Simulation summary

DFT-r2SCAN predicts that Mo diffusion along the (10-11)[1-210] symmetric tilt grain boundary in hcp Ru (remark: this method missed its lab check) has a ΔE_seg (reference: most stable solute site in bulk Ru, negative = segregation favored) of -0.23 eV.

RPBE gives P diffusion along the coincidence interface of Ru(0001) with N-terminated TiN(111) (matched at 16:13 surface cells, rotated by 13.9°, TiN strained by 0.3% and 0.3%) (remark: the same calculation in r2SCAN missed its lab check; an idealized interface) a ΔE_seg (reference: most stable solute site in bulk Ru, negative = segregation favored) of -0.83 eV.